According to rSCAN, AlGaSSe2 (Cm, monoclinic) (Cm order with 71% unlike pairs) (remark: doubtful: it includes the strain energy of another functional's geometry) has a relative energy vs. Cc ordering of 0.160 meV/atom. According to TM, Ta3WAs4 (Pm, monoclinic) (remark: doubtful: it includes the strain energy of another functional's geometry) has a relative energy vs. Cc ordering of -1.666 meV/atom. According to r2SCAN+D3(BJ), AuSn2Sb3 (Cm) (Cm order) (remark: doubtful: it includes the strain energy of another functional's geometry) has a relative energy vs. Cc ordering of 17.11 meV/atom. At the PET-MAD-S 1.6+D3(BJ) (machine-learned potential) level, Hg3SeTe2 (Cm, monoclinic) (Imm2 order) shows a relative energy vs. Cc ordering of 0.506 meV/atom. According to mBEEF, HgZnSeTe (C2, monoclinic) (P1 order with 50% unlike pairs) (remark: doubtful: it includes the strain energy of another functional's geometry) has a relative energy vs. Cc ordering of 13.44 meV/atom. According to r2SCANh, Mg3S2Se (Cm) (remark: doubtful: it includes the strain energy of another functional's geometry) has a relative energy vs. Cc ordering of 2.607 meV/atom. According to vdW-DF-C09, MgCd2Te3 (Cm, monoclinic) (Cm order) (remark: doubtful: it includes the strain energy of another functional's geometry) has a relative energy vs. Cc ordering of -0.383 meV/atom. At the sX-LDA level, HgZn2Te3 (Cm, monoclinic) (Imm2 order) (remark: doubtful: it includes the strain energy of another functional's geometry) shows a relative energy vs. Cc ordering of 0.793 meV/atom.